formula; symmetry; case; method; result
HfGeSn3S5Se5; P3m1; -; PBE+D3(BJ); "volumetric mass density 5.589 g/cm³; mean NN distance 2.605 Å; lattice parameter a 3.687 Å; lattice constant c 29.33 Å; avg. NN distance at the Ge site (6 neighbors) 2.505 Å"
Mg4In2SbAs; P4/mmm; -; PBEsol; "volumetric mass density 4.962 g/cm³; mean NN distance 3.052 Å; lattice parameter a 4.636 Å; lattice constant c 8.153 Å; avg. NN distance at the Mg site (13 neighbors) 3.206 Å"
PbMgSSe; Pmm2; -; PBEsol; "volumetric mass density 5.704 g/cm³; mean NN distance 2.664 Å; lattice parameter a 4.144 Å; b lattice parameter 5.613 Å; lattice constant c 4.288 Å; avg. NN distance at the Mg site (4 neighbors) 2.668 Å"
Co-Ni-Cu-Hg compound Co3NiCu3Hg; P-6m2; -; PBEsol; "volumetric mass density 10.82 g/cm³; mean NN distance 2.485 Å; lattice parameter a 5.132 Å; lattice constant c 4.216 Å; avg. NN distance at the Hg site (12 neighbors) 2.594 Å"
ZnS2O5; Pbcn; -; PBEsol; "volumetric mass density 3.488 g/cm³; mean NN distance 1.611 Å; lattice parameter a 6.426 Å; b lattice parameter 10.10 Å; lattice constant c 6.146 Å; avg. NN distance at the S site (3 neighbors) 1.584 Å"
bismuth indium gallium oxide Bi2InGaO6; P-6m2; -; PBEsol; "volumetric mass density 8.082 g/cm³; mean NN distance 2.092 Å; lattice parameter a 3.675 Å; lattice constant c 12.27 Å; avg. NN distance at the Bi site (6 neighbors) 2.381 Å"
potassium tungsten oxide K3W4O12; Im-3m; -2% uniaxial strain along [001]; PBEsol; "volumetric mass density 7.499 g/cm³; mean NN distance 2.051 Å; min. O–1NN distance 1.904 Å; d_max from O to its first coordination shell 1.948 Å; average transverse strain 0.268 %"
InGaAsBi; Pmm2; -; PBE; "volumetric mass density 6.191 g/cm³; mean NN distance 2.659 Å; lattice parameter a 4.402 Å; b lattice parameter 4.476 Å; lattice constant c 6.378 Å; avg. NN distance at the Bi site (4 neighbors) 2.828 Å"
tungsten titanium nitride WTiN2; P-3m1; -; PBEsol; "volumetric mass density 11.13 g/cm³; mean NN distance 2.137 Å; lattice parameter a 2.829 Å; lattice constant c 5.592 Å; avg. NN distance at the Ti site (6 neighbors) 2.125 Å"
MgSn4SeTe4; I4mm; -; PBE; "volumetric mass density 5.854 g/cm³; mean NN distance 3.034 Å; lattice parameter a 4.448 Å; lattice constant c 31.21 Å; avg. NN distance at the Mg site (6 neighbors) 3.091 Å"
Fe-Pt-Pd compound FePt3Pd2; Pmmm; -; PBE; "volumetric mass density 15.77 g/cm³; mean NN distance 2.721 Å; lattice parameter a 2.769 Å; b lattice parameter 3.878 Å; lattice constant c 16.75 Å; avg. NN distance at the Pd site (12 neighbors) 2.781 Å"
Pb4Sb2O; I4/mmm; -; PBEsol; "volumetric mass density 9.367 g/cm³; mean NN distance 2.717 Å; lattice parameter a 4.867 Å; lattice constant c 16.29 Å; first-shell ⟨d⟩ at the Pb site 2.528 Å"
Zn3GeTe; Pmmm; -; LDA; "volumetric mass density 6.260 g/cm³; mean NN distance 2.513 Å; lattice parameter a 4.152 Å; b lattice parameter 4.881 Å; avg. NN distance at the Ge site (6 neighbors) 2.460 Å"
strontium niobium lead oxide Sr2NbPbO6; P4/mmm; -; PBEsol; "volumetric mass density 6.486 g/cm³; mean NN distance 2.206 Å; lattice parameter a 4.166 Å; lattice constant c 8.428 Å; avg. NN distance at the Pb site (6 neighbors) 2.155 Å"
CuRu2P2I2; F-43m; -; PBE; "volumetric mass density 6.424 g/cm³; mean NN distance 2.373 Å; lattice parameter a 10.63 Å; avg. NN distance at the Ru site (3 neighbors) 2.312 Å"
tin zinc oxide SnZn2O3; P3m1; -; r2SCAN; "volumetric mass density 5.990 g/cm³; mean NN distance 2.020 Å; lattice parameter a 3.269 Å; lattice constant c 8.912 Å; avg. NN distance at the Sn site (4 neighbors) 2.327 Å"